DFT results

r2SCAN run on a Si dangling bond (backed by two Si and one O) near the interface of SiO2 on Si(001) (model 3), 0.7 Å into the Si from interface 2, total charge 0, reaction: Si• + H2O → Si-OH + H (remark: one path at one site in one model; the released atom ends up bonded, not free; an end point may not be fully relaxed; not checked against measurements) finished: forward barrier = 0.06 eV, reverse barrier = 1.04 eV, reaction energy (final less initial state) = -0.98 eV
RPBE//rev-vdW-DF2 run on C2H6 on Si-terminated NbSi2(10-12) (remark: the same calculation in rev-vdW-DF2 missed its lab check) finished: adsorption energy (negative if bound) = 0.11 eV, formation energy (against CH4(g) and H2(g)) = 0.93 eV
HSE06 run on V_O with added N near the a-Al2O3/a-InGaZnO4 interface, 5.1 Å from interface 1 on the amorphous Al2O3 side (remark: one site in one model) finished: net spin moment (charge state 0) = 1 μB, length of the N atom's shortest bond, to Al (charge state 0) = 1.845 Å, intrinsic atomic orbital (IAO) charge of the N atom (charge state 0) = -0.77 e, largest Hirshfeld spin of one atom, on N (charge state 0) = 0.71 μB
ωB97M-V//ωB97X-D3(BJ) run on gas-phase Br-loss channel [SeO2Br2]⁺ → [SeO2Br]⁺ (isomerized) + Br (remark: not checked against measurements; the ion is at best metastable) finished: dissociation energy at 0 K = -0.70 eV
r2SCAN+rVV10//rev-vdW-DF2 run on the reaction CH2OH* → CHOH* + H* on Al/Ir-terminated IrAl(110) (remark: the same calculation in rev-vdW-DF2 missed its lab check) finished: activation barrier from the adsorbed reactant = 0.54 eV
PBEsol on r2SCAN geometries run on Au atom inserted into amorphous TiN, relaxation started from the biggest holes in the network, averaged over sites (remark: not checked against measurements; a learned potential made the glass; the glass settled further at some sites) finished: solution energy (against bulk Au) = 1.25 eV
HSE06 ΔSCF on r2SCAN+rVV10 geometries run on α-cristobalite SiO2(101) with 4.9 single silanols per nm², O atom (in C8H21HfO4; bonded to H, C and Hf; donating an H bond to O) of reacted Hf(OEt)4 (turned into C8H21HfO4 (with H from the slab, on O)), coverage 0.61 per nm² (remark: its lab check passed, but had no case like this; other products may be lower) finished: core-level O 1s binding energy (from the vacuum level of the adsorbate-free surface, calibrated to one measured line) = 538.85 eV, core-level O 1s binding-energy shift (relative to the substrate's own line) = 0.90 eV
rev-vdW-DF2//r2SCAN+rVV10 run on bare TiN(100), reaction Ru(EtCp)(dmpd) → Ru(dmpd)* + EtCp* (Ru(EtCp)(dmpd) = (2,4-dimethylpentadienyl)(ethylcyclopentadienyl)ruthenium) at a full inhibitor layer of ethanol (bound by EtOH → C2H5O* + ½ H2; 6.7 per nm²), 1.78 nm² cell (remark: not checked against measurements; a surface atom is drawn up, over an unknown barrier; from a constrained structure, not a true saddle) finished: transition-state energy (relative to the separated reactants) = 6.27 eV, activation barrier (from the adsorbed state) = 6.75 eV, shift of the transition-state energy by the inhibitor (inhibited less uninhibited surface, each at its best site) = 5.65 eV
optB88-vdW//rev-vdW-DF2 run on dissociation of adsorbed CO into C and O adatoms on the Al-terminated Al3Ti(110) surface (remark: not checked against measurements) finished: reaction energy (each species adsorbed separately) = -1.39 eV
LAK on r2SCAN geometries run on a-InGaZnO4 cooled at a rate of 3 × 10¹² K/s, Ga atom (neighbours O at 1.84, 1.84 and 2.02 Å; nearest metal Zn at 2.78 Å; 2.04 Å from the defect) with the most spin in its sphere at an O vacancy (charge +1; the missing O was bonded to 1 In, 1 Ga and 2 Zn; nearest metals Zn at 1.9 Å, Ga at 2.0 Å, In at 2.5 Å, Zn at 2.9 Å and Ga at 3.7 Å) (remark: a learned potential made the glass; this form is never the stable one in HSE06) finished: net s spin on the atom (in its PAW sphere) = 0.160 electrons, net p spin on the atom (in its PAW sphere) = 0.120 electrons, net d spin on the atom (in its PAW sphere) = 0.000 electrons
vdW-DF2 run on H2O adsorbed on the clean Ni(111) surface, molecular adsorption, coverage 1.20 nm⁻² (remark: the same calculation in r2SCAN+rVV10 missed its lab check) finished: adsorption energy (negative if bound) = -0.32 eV
transition-state theory on optB88-vdW//r2SCAN+rVV10 run on bare tungsten(110), MoOCl4 adsorbed on a full inhibitor layer of butanethiol (bound by BuSH → C4H9* + S* + ½ H2; 2.7 per nm²), slab cell with a surface area of 1.48 nm² (remark: not checked against measurements; the inhibitors move aside, over an unknown barrier; with estimated vibrations) finished: Arrhenius activation energy of molecular desorption (400 °C) = 2.16 eV, log10 of the rate constant of molecular desorption in s⁻¹ (250 °C) = -2.9, log10 of the rate constant of molecular desorption in s⁻¹ (400 °C) = 1.8, log10 of the rate constant of molecular desorption in s⁻¹ (550 °C) = 4.7
PBE0-D3(BJ)//ωB97X-D3(BJ) run on gas-phase EI fragmentation MoF3(NH2) + e⁻ → [MoF2(NH2)]⁺ + F + 2e⁻ (remark: not checked against measurements) finished: thermochemical threshold energy at 0 K = 12.87 eV
PBE0-D3(BJ)//ωB97X-D3(BJ) run on gaseous CF2, name: difluorocarbene (remark: this method's mean absolute error is over its lab check's limit) finished: adiabatic electron affinity = 0.32 eV
binary-encounter-Bethe (BEB) theory on Hartree-Fock orbitals with an ωB97M-V threshold run on gaseous In(NMe2)2, name: bis(dimethylamido)indium (remark: not checked against measurements; its ionization threshold is unsure) finished: electron-impact ionization rate coefficient (Maxwellian electrons, kT = 2 eV) = 9.5e-16 m³/s, electron-impact ionization rate coefficient (Maxwellian electrons, kT = 3 eV) = 5.6e-15 m³/s, electron-impact ionization rate coefficient (Maxwellian electrons, kT = 5 eV) = 3e-14 m³/s, electron-impact ionization rate coefficient (Maxwellian electrons, kT = 10 eV) = 1.4e-13 m³/s
optB88-vdW//rev-vdW-DF2 run on elementary step CH3CH(CH3)OH* → CH3CH(CH2)OH* + H* on PF3-covered Rh(111) with 3.0 preadsorbed PF3 per nm², lateral cell area: 1.01 nm² (remark: the same calculation in rev-vdW-DF2 missed its lab check on clean surfaces' barriers; any barrier to entering the layer is left out) finished: energy of the transition state relative to the gas-phase reactant = -0.23 eV
r2SCAN+rVV10//rev-vdW-DF2 run on N loss from adsorbed MoNCl4 to give MoCl4* and N* on β-Mo2N(001) with Mo/N termination (remark: this method puts whole depositions too far uphill; may include the slab's own magnetism) finished: reaction energy (each species adsorbed separately) = -1.21 eV
transition-state theory on rev-vdW-DF2//r2SCAN+rVV10 run on Cu2O(100) with 5.6 bridging OH per nm² (a model of copper's native oxide), reaction Ru(tmm)(CO)3 → Ru(tmm)(CO)2* + CO (Ru(tmm)(CO)3 = tricarbonyl(trimethylenemethane)ruthenium) at a full inhibitor layer of acetylacetone (enol) (bound by Hacac + OH* → C5H7O2* + H2O; 2.8 per nm²), less one molecule per cell,, 1.43 nm² cell, gas at 10 Pa (remark: not checked against measurements; from a constrained structure, not a true saddle; with estimated vibrations) finished: log10 of the net rate per site in s⁻¹, ignoring competing reactions (150 °C) = -17.9, log10 of the net rate per site in s⁻¹, ignoring competing reactions (250 °C) = -14.7, log10 of the net rate per site in s⁻¹, ignoring competing reactions (350 °C) = -12.6
HSE06 on r2SCAN geometries run on amorphous In2O3, O atom (bonded to 3 In; 2.65 Å from the defect) at an O vacancy holding one H (charge -1; as H on metal; the missing O was bonded to 3 In; nearest metals In at 1.8 Å, In at 1.9 Å, In at 2.2 Å, In at 3.5 Å and In at 3.5 Å) (remark: such values missed their lab check; a learned potential made the glass; it may ionize in a larger cell; metals trap two of the electrons, and in HSE06 such forms are almost never as stable as charge +1) finished: quadrupole coupling C_Q of ¹⁷O = 4.03 MHz
r2SCAN run on Co at the coincidence interface of Cu(111) with Ta-terminated WC-type TaN(0001), one solute atom per 0.66 nm², matched at 4:3 surface cells, rotated by 30°, TaN strained by -0.6% and -0.6% (remark: not checked against measurements; an idealized interface, with no sites tried inside the TaN) finished: segregation energy from a substitutional site in bulk Cu (negative if bound) (most stable site) = -0.30 eV
DD-PBE0 on HSE06 geometries run on diamond cubic elemental silicon, substitutional platinum atom adjacent to a substitutional aluminum atom (Pt_Si–Al_Si), charge 0, spin 1/2, about C1 symmetry, nucleus: Si with 4 Si at 2.35 to 2.36 Å, 3.78 Å from the atom with the most spin (remark: the isotropic part lacks core polarization) finished: isotropic ²⁹Si hyperfine coupling a = -15.3 MHz, axial ²⁹Si hyperfine coupling b (A∥ = a + 2b) = -3.50 MHz
r2SCAN+rVV10 run on (0001)-oriented β-Si3N4 with 6.0 NH2 and 6.0 NH surface species per nm², band of the N-H stretch of hydrogen-bonded NH2 bonded to two Si (2 modes per cell) at the reacting site after the step N-MoF5* + N2H4 → N-MoF4(NHNH2)* + HF (earlier: MoF6 binds at N-H and loses F as HF; one surface proton had also moved), A_cell = 1.5 nm² (remark: such values missed their lab check in r2SCAN+rVV10; the product may have lower forms; rough for a hydrogen-bonded group) finished: anharmonic wavenumber (Morse estimate) = 2907 cm-1
transition-state theory on r2SCAN+rVV10 run on bare Mo(110), reaction [CH3S]* + Mo(CO)6 → [CH3S]Mo(CO)5* + CO at a full inhibitor layer of methanethiol (bound by MeSH → CH3S* + ½ H2; 7.8 per nm²), less one molecule per cell,, 1.54 nm² cell, gas at 10 Pa (remark: not checked against measurements; an upper limit; assumes that the by-product leaves freely; from a constrained structure, not a true saddle; the final products' energy is unknown; the top may be a constrained point on the way into the layer; with estimated vibrations) finished: log10 of the net rate per site in s⁻¹, ignoring competing reactions (150 °C) = -9.6, log10 of the net rate per site in s⁻¹, ignoring competing reactions (250 °C) = -8.5, log10 of the net rate per site in s⁻¹, ignoring competing reactions (350 °C) = -7.7
rev-vdW-DF2 on r2SCAN+rVV10 geometries run on GeO2 in the amorphous state, reaction Ge-O + HF → Ge-F + H-O of one molecule with one Ge-O bond, for one 1.76 Å Ge–O bond chosen for its low-energy transition state, attacked Ge coordinated by 4 O, leaving O by 2 Ge, Ge–O–Ge angle 110° (remark: barely checked against measurements; a learned potential made the glass; other bonds change too; probably about 0.2 eV too low, to judge by coupled cluster on molecules; the attacked bond doesn't fully break) finished: activation barrier (from the molecule's lowest state beside the bond) = 0.64 eV